{"compound": "amorphous SiO2 with 4.1 OH per nm²", "system": "band of the Si-O stretch of O bonded to Hf and Si (mixed with the antisymmetric Hf-O stretch of O bonded to Hf and Si; the lower in wavenumber of 2 such; one mode per cell) at the reacting site before the step (O)2HfCl2* + H2O → (O)2HfCl(OH)* + HCl (earlier: HfCl4 binds at O-H and loses Cl as HCl, then the grafted group loses Cl as HCl to another O-H), 1.5 nm² cell", "method": "HSE06-D3(BJ)", "remark": "not checked against measurements; one small patch, and a learned potential made the glass", "infrared intensity (per cell, field normal to the surface) [km/mol]": 9.1}
{"compound": "H-passivated Si(100)-2×1 surface made up of H–Si–Si–H dimers", "system": "band of the skeletal bend at CH bonded to two C and Si (mixed with the Si-C stretch of CH bonded to two C and Si; bend of CH bonded to two C; the lower in wavenumber of 2 such; one mode per cell) at the reacting site after the step Si-H* + CoCp2 → Si-C5H5* + CoH(C5H5), 1.2 nm² cell", "method": "r²SCAN+rVV10", "remark": "not checked against measurements; the product may have lower forms", "infrared intensity (per cell, field normal to the surface) [km/mol]": 22}
{"compound": "a-InGaZnO4 terminated by OH at an areal density of 6.9 nm⁻²", "system": "band of the Mo-O stretch of O bonded to Mo (the higher in wavenumber of 2 such; one mode per cell) at the reacting site after the step O-H* + O-MoO2Cl* → (O)2MoO2* + HCl (earlier: MoO2Cl2 binds at O-H and loses Cl as HCl), 1.2 nm² cell", "method": "DFT-PBEsol", "remark": "not checked against measurements; one small patch, and a learned potential made the glass; the product may have lower forms; rough, from few k-points", "infrared intensity (per cell, summed over both in-plane directions) [km/mol]": 43}
{"compound": "bare ruthenium (0001) substrate", "system": "band of the skeletal bend at C bonded to O and Ru (mixed with the skeletal bend at Ru bonded to C and 9 Ru; 4 modes per cell) at the reacting site after the step W(CO)5* → W(CO)4* + CO* (earlier: W(CO)6 dissociates at its bond to CO), 1.0 nm² cell", "method": "r²SCAN+rVV10", "remark": "not checked against measurements; the product may have lower forms", "infrared intensity (per cell, field normal to the surface) [km/mol]": 4.0}